CaBaSi (space group #189) by r2SCAN → average partial charge on barium by Bader partitioning 1.12 e, average partial charge on calcium by Bader partitioning 1.29 e, average partial charge on silicon by Bader partitioning -2.41 e